Computed values

Compound, System, Theory, Remark, Result
a-HfO₂ (6.7 OH/nm²), "(cyclopentadienyl)tris(dimethylamido)hafnium adsorbed on a full inhibitor layer of 1-hexyne (bound by BuCCH + OH* → C6H9* + H2O; 5.0 per nm²), less one molecule per cell,, 1.19 nm² cell", transition-state theory on rev-vdW-DF2//r²SCAN+rVV10, not checked against measurements; one patch of a glass that a learned potential made; with estimated vibrations, "log10[k_des,mol (s⁻¹)] at 150 °C 12.3"
Ru(0001) surface covered by a quarter monolayer of oxygen on hcp sites in a (2×2) pattern, "HfCl4 adsorbed on a full inhibitor layer of butanethiol (bound by BuSH → C4H9S* + ½ H2; 5.7 per nm²), 1.76 nm² cell", transition-state theory on optB88-vdW//r²SCAN+rVV10, not checked against measurements; with estimated vibrations, "log10[k_des,mol (s⁻¹)] at 150 °C 12.5"
"Si0.5Ge0.5(100)-(2×1), with one H on each dimer atom", "tricarbonyl(2,3-dimethylbutadiene)ruthenium adsorbed, 1.22 nm² cell", transition-state theory on ωB97M-V//r²SCAN+rVV10, not checked against measurements; one random arrangement of the alloy, "log10[k_des,mol (s⁻¹)] at 150 °C 10.8; log10[k_des,mol (s⁻¹)] at 250 °C 12.2; log10[k_des,mol (s⁻¹)] at 350 °C 13.1"
bare W(110), "tricarbonyl(cycloheptatriene)molybdenum adsorbed on a full inhibitor layer of ethanol (bound by EtOH → C2H5O* + ½ H2; 6.7 per nm²), less one molecule per cell,, 1.48 nm² cell", transition-state theory on r²SCAN+rVV10, not checked against measurements; it binds more strongly between the inhibitors; rates may be too high at low temperature; the reference layer relaxed to a lower form; with estimated vibrations, "log10[k_des,mol (s⁻¹)] at 150 °C 12.9"
pristine (100) surface of TiN, "bis(ethylcyclopentadienyl)ruthenium adsorbed on a full inhibitor layer of butylsilane (bound by SiH3(nBu) → SiC4H11* + ½ H2; 5.6 per nm²), less one molecule per cell,, 1.78 nm² cell", transition-state theory on r²SCAN+rVV10, not checked against measurements; with estimated vibrations, "log10[k_des,mol (s⁻¹)] at 150 °C 12.1"
"Si(100)-(2×1), with one NH2 and one H on each dimer, and every NH2 on the same side of the row", "bis(ethylcyclopentadienyl)ruthenium adsorbed on a full inhibitor layer of butanethiol (bound by BuSH + NH2* → C4H9S* + NH3; 3.4 per nm²), 1.18 nm² cell", transition-state theory on rev-vdW-DF2//r²SCAN+rVV10, not checked against measurements; with estimated vibrations, "log10[k_des,mol (s⁻¹)] at 150 °C 12.2"
amorphous SiO2 with 4.1 F per nm², "methoxo(methyl)bis(methylcyclopentadienyl)hafnium adsorbed, 1.45 nm² cell", transition-state theory on HSE06-D3(BJ)//r²SCAN+rVV10, not checked against measurements; one patch of a glass that a learned potential made; the adsorbed molecule has a nearly broken bond; the slab has a lower form, "log10[k_des,mol (s⁻¹)] at 150 °C 12.1"
hydroxylated hexagonal La₂O₃(0001) slab with a surface OH concentration of 10.0 nm⁻², "HfCl4 adsorbed on a full inhibitor layer of butanethiol (bound by BuSH + OH* → C4H9S* + H2O; 5.8 per nm²), 1.20 nm² cell", transition-state theory on optB88-vdW//r²SCAN+rVV10, "not checked against measurements; the slab has a lower form; the surface has many forms, and lower ones may exist; with estimated vibrations", "log10[k_des,mol (s⁻¹)] at 150 °C 12.1; log10[k_des,mol (s⁻¹)] at 250 °C 13.0"